DFT results

monoclinic ZnCoF5 [P21/c, no. 14] | r2SCAN+U | n(Zn 3d) per atom summed over filled states: 9.9 | Zn 3d-band center vs. VBM (occupied states): -2.93 eV | n(Co 3d) per atom summed over filled states: 6.6 | Co 3d-band center vs. VBM (occupied states): -4.41 eV | n(F 2p) per atom summed over filled states: 5.7 | F 2p-band center vs. VBM (occupied states): -2.43 eV
tetragonal La5Sc4Ag4 [I4/m, no. 87] | r2SCAN meta-GGA | n(La 5d) per atom summed over filled states: 2.4 | occupied La 5d band centre relative to EF: -1.22 eV | n(La 4f) per atom summed over filled states: 0.1 | occupied La 4f band centre relative to EF: -1.14 eV | n(Sc 3d) per atom summed over filled states: 1.8 | occupied Sc 3d band centre relative to EF: -1.02 eV
triclinic C36H26Br2N2O8 [P-1, no. 2] | r2SCAN+rVV10 | n(C 2p) per atom summed over filled states: 2.7 | C 2p-band center vs. VBM (occupied states): -5.10 eV | n(H 1s) per atom summed over filled states: 0.7 | H 1s-band center vs. VBM (occupied states): -6.32 eV | n(O 2p) per atom summed over filled states: 4.7 | O 2p-band center vs. VBM (occupied states): -3.49 eV
orthorhombic Co3Ir [Pmmn, no. 59] | r2SCAN meta-GGA | n(Co 3d) per atom summed over filled states: 7.7 | occupied Co 3d band centre relative to EF: -2.65 eV | n(Ir 5d) per atom summed over filled states: 8.1 | occupied Ir 5d band centre relative to EF: -3.38 eV
Cm2SeCl4 [C2/c] | r2SCAN+rVV10 | per-atom curium 6d orbital population (occupied states): 1.7 | per-atom curium 5f orbital population (occupied states): 7.1 | ε_5f − E_VBM (Cm, occupied states): -2.38 eV | n(Se 4p) per atom summed over filled states: 4.6 | Se 4p-band center vs. VBM (occupied states): -1.09 eV | n(Cl 3p) per atom summed over filled states: 5.4
tetragonal InGaS2 [I4/mcm, no. 140] | r2SCAN meta-GGA | n(In 5s) per atom summed over filled states: 1.6 | In 5s-band center vs. VBM (occupied states): -3.28 eV | n(In 5p) per atom summed over filled states: 1.1 | n(Ga 4s) per atom summed over filled states: 0.9 | Ga 4s-band center vs. VBM (occupied states): -7.77 eV | n(Ga 4p) per atom summed over filled states: 1.7
orthorhombic LaAuGe2 [Cmcm, no. 63] | r2SCAN meta-GGA | n(La 5d) per atom summed over filled states: 2.1 | occupied La 5d band centre relative to EF: -2.67 eV | n(La 4f) per atom summed over filled states: 0.2 | occupied La 4f band centre relative to EF: -1.77 eV | n(Au 5d) per atom summed over filled states: 9.5 | occupied Au 5d band centre relative to EF: -5.70 eV
monoclinic Ba5SiO4Cl6 [C2/c, no. 15] | r2SCAN meta-GGA | n(Cl 3p) per atom summed over filled states: 5.8 | Cl 3p-band center vs. VBM (occupied states): -1.70 eV
tetragonal Cu4Zn8In [I4/mmm, no. 139] | r2SCAN meta-GGA | n(Cu 3d) per atom summed over filled states: 9.8 | occupied Cu 3d band centre relative to EF: -3.75 eV | n(Zn 3d) per atom summed over filled states: 10 | occupied Zn 3d band centre relative to EF: -7.99 eV | n(In 5s) per atom summed over filled states: 1.6 | occupied In 5s band centre relative to EF: -5.70 eV
RbEu3F10 [Fm-3m] | r2SCAN meta-GGA | n(F 2p) per atom summed over filled states: 5.5 | F 2p-band center vs. VBM (occupied states): -2.45 eV
monoclinic KLiScCl5 [C2/c, no. 15] | r2SCAN+rVV10 | n(K 3p) per atom summed over filled states: 6.0 | K 3p-band center vs. VBM (occupied states): -11.00 eV | n(Sc 3d) per atom summed over filled states: 1.5 | n(Cl 3p) per atom summed over filled states: 5.6 | Cl 3p-band center vs. VBM (occupied states): -1.20 eV
Pb2ZrF8 [Pnma] | r2SCAN meta-GGA | n(Pb 6s) per atom summed over filled states: 1.9 | Pb 6s-band center vs. VBM (occupied states): -3.89 eV | n(Pb 6p) per atom summed over filled states: 0.6 | Pb 6p-band center vs. VBM (occupied states): -2.90 eV | n(Zr 4d) per atom summed over filled states: 1.5 | Zr 4d-band center vs. VBM (occupied states): -3.45 eV